Computed values

interstitial C near the interface between nitrided SiO2 and the (11-20) face of 4H-SiC, 5.3 Å from interface 2 in the amorphous SiO2 layer, with 1 O and 1 Si nearest neighbors at charge +2 versus 1 O and 2 Si at charge -1 | HSE (remark: one site in one model) | total spin magnetization in charge state +1 1 μB | shortest bond length of the C atom, to O, charge state +1 1.164 angstrom | IAO partial charge on C (charge state +1) -0.02 e | Hirshfeld spin moment of the O atom carrying the most spin, charge state +1 0.40 μB